At the r2SCAN+rVV10 level, a single Au adatom on monolayer MoTe2 shows a closest Te separation at the diffusion saddle point (lowest-barrier hop) of 2.78 Å, a saddle-point height over the outermost atom of the clean surface, lowest-energy hopping path of 2.02 Å, a Bader charge at the saddle point of the lowest-barrier hop of -0.23 e and an absolute Hirshfeld spin moment of the adatom at the saddle point of the easiest hop of 0.48 μ_B.